First-principles data

1. Hf₂N₂Te [#71]: r2SCAN meta-GGA volumetric mass density 8.963 g cm⁻³, average nearest-neighbor distance 2.296 Å, unit cell dimension a 3.685 Å, unit-cell parameter b 4.103 Å, unit-cell parameter c 12.56 Å, mean bond length between the Te site and its 4 nearest neighbours 2.958 Å
2. Fe₅Ir intermetallic [#12]: r2SCAN meta-GGA volumetric mass density 10.58 g cm⁻³, average nearest-neighbor distance 2.497 Å, unit cell dimension a 9.249 Å, unit-cell parameter b 2.900 Å, unit-cell parameter c 5.815 Å, interaxial angle β in the conventional cell 108.5 deg
3. ordered Ca₄Sn₀.₅Ge₀.₅P [#139]: r2SCAN meta-GGA volumetric mass density 2.680 g cm⁻³, average nearest-neighbor distance 3.045 Å, unit cell dimension a 7.094 Å, unit-cell parameter c 14.14 Å, average bond length from Ge to its 8 closest atoms 3.063 Å, average bond length from Sn to its 8 closest atoms 3.145 Å
4. MgBeGe₂AsP₃ [#1]: DFT (PBEsol) volumetric mass density 3.574 g cm⁻³, average nearest-neighbor distance 2.276 Å, unit cell dimension a 5.438 Å, unit-cell parameter b 5.475 Å, unit-cell parameter c 6.610 Å, average bond length from P to its 4 closest atoms 2.340 Å
5. Be₂Si₂Bi₃Sb [#5]: r2SCAN meta-GGA volumetric mass density 6.436 g cm⁻³, average nearest-neighbor distance 2.515 Å, unit cell dimension a 13.35 Å, unit-cell parameter b 5.970 Å, unit-cell parameter c 5.948 Å, interaxial angle β in the conventional cell 116.4 deg
6. SrCaBi2F10 [C2]: r2SCAN meta-GGA volumetric mass density 6.268 g cm⁻³, average nearest-neighbor distance 2.359 Å, unit cell dimension a 4.312 Å, unit-cell parameter b 15.81 Å, unit-cell parameter c 5.725 Å, interaxial angle β in the conventional cell 92.78 deg
7. SiGe₅ [#186]: r2SCAN meta-GGA volumetric mass density 4.858 g cm⁻³, average nearest-neighbor distance 2.428 Å, unit cell dimension a 3.964 Å, unit-cell parameter c 19.65 Å, mean bond length between the Si site and its 4 nearest neighbours 2.419 Å
8. Sr₄GeSe₅ [#79]: HSE06 hybrid DFT volumetric mass density 4.573 g cm⁻³, average nearest-neighbor distance 2.937 Å, unit cell dimension a 9.763 Å, unit-cell parameter c 6.232 Å, mean bond length between the Sr site and its 6 nearest neighbours 3.117 Å
9. HfZrAg10 [I4/mmm]: r2SCAN meta-GGA volumetric mass density 10.33 g cm⁻³, average nearest-neighbor distance 2.900 Å, unit cell dimension a 4.217 Å, unit-cell parameter c 24.37 Å, average bond length from Zr to its 12 closest atoms 3.002 Å, average bond length from Hf to its 12 closest atoms 3.002 Å
10. Cu₂AuAsSe₄ [#121]: r2SCAN meta-GGA volumetric mass density 6.561 g cm⁻³, average nearest-neighbor distance 2.424 Å, unit cell dimension a 5.744 Å, unit-cell parameter c 10.96 Å, average bond length from Cu to its 4 closest atoms 2.394 Å, average bond length from Au to its 4 closest atoms 2.586 Å
11. SiI4 [I-42m]: HSE06+D3 volumetric mass density 3.713 g cm⁻³, average nearest-neighbor distance 2.432 Å, unit cell dimension a 6.496 Å, unit-cell parameter c 11.36 Å, average distance from the I site to its first coordination shell 2.432 Å; vs experimental value: SiI4 (Pa-3): density = 4.2 g/cm³
12. Ga3AlP2Sb2 [Cmm2]: r2SCAN meta-GGA volumetric mass density 4.604 g cm⁻³, average nearest-neighbor distance 2.467 Å, unit cell dimension a 8.192 Å, unit-cell parameter b 8.193 Å, unit-cell parameter c 5.821 Å, mean bond length between the Sb site and its 4 nearest neighbours 2.606 Å
13. Ti₈CuAgZn₂ intermetallic [#139]: r2SCAN meta-GGA volumetric mass density 5.879 g cm⁻³, average nearest-neighbor distance 2.773 Å, unit cell dimension a 4.201 Å, unit-cell parameter c 21.93 Å, average bond length from Ag to its 12 closest atoms 2.859 Å, average bond length from Cu to its 12 closest atoms 2.859 Å
14. AuNa₃ intermetallic [#139]: DFT (PBEsol) volumetric mass density 4.656 g cm⁻³, average nearest-neighbor distance 3.135 Å, average bond length from Na to its 12 closest atoms 3.291 Å
15. magnesium calcium oxide MgCaO₂ [#59]: r2SCAN meta-GGA volumetric mass density 3.447 g cm⁻³, average nearest-neighbor distance 2.171 Å, unit cell dimension a 3.147 Å, unit-cell parameter b 4.608 Å, unit-cell parameter c 6.405 Å, mean bond length between the Ca site and its 6 nearest neighbours 2.338 Å
16. gold indium boride Au₂In₂B [#71]: r2SCAN meta-GGA volumetric mass density 10.86 g cm⁻³, average nearest-neighbor distance 2.490 Å, unit cell dimension a 2.967 Å, unit-cell parameter b 7.333 Å, unit-cell parameter c 8.920 Å, mean bond length between the Au site and its 2 nearest neighbours 2.172 Å
17. TaNbRh2Pt2Zn2 [C222]: r2SCAN meta-GGA volumetric mass density 13.97 g cm⁻³, average nearest-neighbor distance 2.733 Å, unit cell dimension a 5.634 Å, unit-cell parameter b 7.496 Å, unit-cell parameter c 5.632 Å, mean bond length between the Ta site and its 12 nearest neighbours 2.761 Å
18. W3Ni2 [C2/m]: DFT (PBEsol) volumetric mass density 16.42 g cm⁻³, average nearest-neighbor distance 2.534 Å, unit cell dimension a 12.38 Å, unit-cell parameter b 4.273 Å, unit-cell parameter c 2.610 Å, interaxial angle β in the conventional cell 101.6 deg
19. zirconium tungsten molybdenum silicide ZrW₂MoSi₈ [#47]: r2SCAN meta-GGA volumetric mass density 7.643 g cm⁻³, average nearest-neighbor distance 2.610 Å, unit cell dimension a 3.231 Å, unit-cell parameter b 6.522 Å, unit-cell parameter c 8.035 Å, mean bond length between the Zr site and its 10 nearest neighbours 2.734 Å
20. zirconium antimonide Zr₃Sb [#221]: r2SCAN meta-GGA volumetric mass density 7.435 g cm⁻³, average nearest-neighbor distance 3.149 Å, unit cell dimension a 4.453 Å, mean bond length between the Zr site and its 12 nearest neighbours 3.149 Å
21. rubidium gold iodide Rb₂AuI [#166]: HSE06 hybrid DFT volumetric mass density 4.212 g cm⁻³, average nearest-neighbor distance 3.633 Å, unit cell dimension a 5.162 Å, unit-cell parameter c 25.36 Å, mean bond length between the I site and its 6 nearest neighbours 3.697 Å
22. Ti₂V intermetallic [#164]: r2SCAN meta-GGA volumetric mass density 5.157 g cm⁻³, average nearest-neighbor distance 2.686 Å, unit cell dimension a 4.449 Å, unit-cell parameter c 2.756 Å, mean bond length between the V site and its 8 nearest neighbours 2.703 Å
23. HgGeSe [P3m1]: DFT (PBEsol) volumetric mass density 8.278 g cm⁻³, average nearest-neighbor distance 2.735 Å, unit cell dimension a 3.876 Å, unit-cell parameter c 5.432 Å, mean bond length between the Ge site and its 6 nearest neighbours 2.784 Å
24. Zr₈FeNiCo₂ intermetallic [#89]: r2SCAN meta-GGA volumetric mass density 7.210 g cm⁻³, average nearest-neighbor distance 2.693 Å, unit cell dimension a 6.309 Å, unit-cell parameter c 5.567 Å, average bond length from Fe to its 10 closest atoms 2.703 Å, average bond length from Ni to its 10 closest atoms 2.752 Å
25. LaNdIn2O2 [Imma]: DFT (PBEsol) volumetric mass density 6.729 g cm⁻³, average nearest-neighbor distance 2.576 Å, unit cell dimension a 5.670 Å, unit-cell parameter b 5.680 Å, unit-cell parameter c 16.70 Å, average bond length from La to its 4 closest atoms 2.339 Å
26. barium tin lead oxide Ba₃Sn₂PbO₉ [#164]: HSE06 hybrid DFT volumetric mass density 7.642 g cm⁻³, average nearest-neighbor distance 2.239 Å, unit cell dimension a 5.895 Å, unit-cell parameter c 7.225 Å, average bond length from Sn to its 6 closest atoms 2.058 Å
27. Ba₂AlAsO₆ [#225]: r2SCAN meta-GGA volumetric mass density 6.644 g cm⁻³, average nearest-neighbor distance 2.077 Å, unit cell dimension a 7.788 Å, mean bond length between the Ba site and its 12 nearest neighbours 2.754 Å
28. PdTe (palladium monotelluride) [#63]: r2SCAN meta-GGA volumetric mass density 8.366 g cm⁻³, average nearest-neighbor distance 2.700 Å, unit cell dimension a 5.140 Å, unit-cell parameter b 7.410 Å, unit-cell parameter c 4.878 Å, mean bond length between the Pd site and its 6 nearest neighbours 2.754 Å; vs experimental value: PdTe (kotulskite, nickeline type, P63/mmc): density = 9.18 g/cm³
29. ErPt₅ intermetallic [#191]: DFT (PBEsol) volumetric mass density 17.86 g cm⁻³, average nearest-neighbor distance 2.721 Å, unit cell dimension a 5.286 Å, unit-cell parameter c 4.390 Å, mean bond length between the Er site and its 18 nearest neighbours 3.308 Å
30. YPbO2Cl [I4mm]: HSE06 hybrid DFT volumetric mass density 6.054 g cm⁻³, average nearest-neighbor distance 2.427 Å, unit cell dimension a 3.896 Å, unit-cell parameter c 13.14 Å, mean bond length between the Y site and its 4 nearest neighbours 2.203 Å
31. TiNb₄CN₄ [#156]: r2SCAN meta-GGA volumetric mass density 7.519 g cm⁻³, average nearest-neighbor distance 2.204 Å, unit cell dimension a 2.964 Å, unit-cell parameter c 14.15 Å, mean bond length between the Ti site and its 6 nearest neighbours 2.176 Å
32. ordered Sr₀.₇₅Ca₀.₂₅AuP [#12]: r2SCAN meta-GGA volumetric mass density 7.451 g cm⁻³, average nearest-neighbor distance 2.733 Å, unit cell dimension a 18.31 Å, unit-cell parameter b 4.326 Å, unit-cell parameter c 7.492 Å, interaxial angle β in the conventional cell 114.1 deg